DFT results

formula; system; method; remark; result
amorphous gallium zinc oxide with an atomic Ga:Zn ratio of 1:2; "O atom (bonded to 1 Ga and 2 Zn; 3.78 Å from the defect) at interstitial H (charge -1; as a hydroxyl; nearest metals Zn at 2.5 Å, Ga at 2.5 Å, Zn at 2.6 Å, Zn at 2.7 Å and Zn at 3.0 Å)"; HSE06 on r²SCAN geometries; "such values missed their lab check; a learned potential made the glass; metals trap two of the electrons, and in HSE06 such forms are almost never as stable as charge +1; includes a lasting rearrangement of the glass"; quadrupole coupling C_Q of ¹⁷O 4.02 MHz
amorphous Ga-Zn oxide (Ga:Zn = 1:1); O atom (bonded to 2 Ga and 1 Zn at 1.83 to 2.05 Å) (the higher in coupling of 2 such), defect-free, quenched sample 5; LAK on r²SCAN geometries; "such values missed their lab check; a learned potential made the glass"; quadrupole coupling C_Q of ¹⁷O 6.04 MHz
amorphous indium zinc oxide with an atomic In:Zn ratio of 5:1; "O atom (bonded to 3 In and 1 Zn; 3.70 Å from the defect) at an O vacancy (charge +2; the missing O was bonded to 2 In and 2 Zn; nearest metals Zn at 2.3 Å, In at 2.4 Å, In at 2.4 Å, Zn at 2.7 Å and In at 3.8 Å)"; HSE06 on r²SCAN geometries; "such values missed their lab check; a learned potential made the glass; the sign means little, as η is near 1"; quadrupole coupling C_Q of ¹⁷O -3.25 MHz
amorphous indium gallium oxide with an atomic In:Ga ratio of 2:1; "O atom (bonded to 1 In and 2 Ga; 2.85 Å from the defect) at an O vacancy (charge +2; the missing O was bonded to 1 In and 2 Ga; nearest metals Ga at 2.6 Å, In at 2.7 Å, In at 2.9 Å, Ga at 2.9 Å and Ga at 3.5 Å)"; LAK on r²SCAN geometries; "such values missed their lab check; a learned potential made the glass; includes a lasting rearrangement of the glass"; quadrupole coupling C_Q of ¹⁷O 5.35 MHz
amorphous In-Ga-Zn-O (In:Ga:Zn = 2:3:1); "O atom (bonded to 1 In, 2 Ga and 1 Zn; 3.85 Å from the defect) at interstitial H (charge +1; as a hydroxyl; nearest metals Ga at 2.4 Å, Ga at 2.6 Å, In at 2.7 Å, Ga at 2.8 Å and Ga at 3.0 Å)"; LAK on r²SCAN geometries; "such values missed their lab check; a learned potential made the glass; the sign means little, as η is near 1"; quadrupole coupling C_Q of ¹⁷O -2.14 MHz
amorphous In-Ga-Zn-O (In:Ga:Zn = 1:1:2); O atom (bonded to 2 Ga and 1 Zn at 1.84 to 1.95 Å), defect-free, quenched sample 7; LAK on r²SCAN geometries; "such values missed their lab check; a learned potential made the glass"; quadrupole coupling C_Q of ¹⁷O 4.32 MHz
am-Ga2O3; O atom (bonded to 3 Ga at 1.83 to 1.89 Å), defect-free, quenched sample 5; r²SCAN with semicore states; "such values missed their lab check; a learned potential made the glass"; quadrupole coupling C_Q of ¹⁷O 4.31 MHz
amorphous indium zinc oxide with an atomic In:Zn ratio of 1:5; "O atom (bonded to 2 In and 2 Zn; 2.85 Å from the defect) at an O vacancy holding one H (charge +1; as H on metal; the missing O was bonded to 4 Zn; nearest metals Zn at 1.9 Å, Zn at 2.0 Å, Zn at 2.0 Å, Zn at 2.6 Å and In at 3.0 Å)"; r²SCAN; "such values missed their lab check; a learned potential made the glass"; "quadrupole coupling C_Q of ¹⁷O 2.42 MHz; field-gradient asymmetry η 0.51"
amorphous In-Ga-Zn-O (In:Ga:Zn = 3:1:1); "O atom (bonded to 4 In; 2.97 Å from the defect) at interstitial H (charge -1; as a hydroxyl; nearest metals Zn at 2.5 Å, In at 2.6 Å, In at 2.6 Å, Ga at 2.6 Å and In at 2.9 Å)"; HSE06 on r²SCAN geometries; "such values missed their lab check; a learned potential made the glass; metals trap two of the electrons, and in HSE06 such forms are almost never as stable as charge +1; includes a lasting rearrangement of the glass"; quadrupole coupling C_Q of ¹⁷O 2.53 MHz
amorphous In-Zn oxide (In:Zn = 2:1); "O atom (bonded to 3 In; 3.56 Å from the defect) at interstitial H (charge -1; as H on metal; nearest metals Zn at 1.7 Å, In at 2.0 Å, Zn at 2.5 Å, In at 3.1 Å and In at 3.3 Å)"; LAK on r²SCAN geometries; "such values missed their lab check; a learned potential made the glass; usually not the lowest form at this charge; includes a lasting rearrangement of the glass"; quadrupole coupling C_Q of ¹⁷O 4.31 MHz
amorphous Ga-Zn oxide (Ga:Zn = 1:5); O atom (bonded to 1 Ga and 2 Zn at 1.79 to 2.00 Å), defect-free, quenched sample 4; LAK on r²SCAN geometries; "such values missed their lab check; a learned potential made the glass"; quadrupole coupling C_Q of ¹⁷O 4.82 MHz
amorphous InGaZnO4 generated with a cooling rate of 3 K/ps; "O atom (bonded to 1 In, 1 Ga and 2 Zn; to 2 In, 1 Ga and 1 Zn without the defect; 2.62 Å from the defect) at an O vacancy holding two H (charge 0; as two H on metals; the missing O was bonded to 2 In and 2 Zn; nearest metals In at 2.0 Å, Zn at 2.0 Å, Zn at 2.2 Å, In at 2.7 Å and Ga at 3.3 Å)"; LAK on r²SCAN geometries; "such values missed their lab check; a learned potential made the glass"; quadrupole coupling C_Q of ¹⁷O 3.49 MHz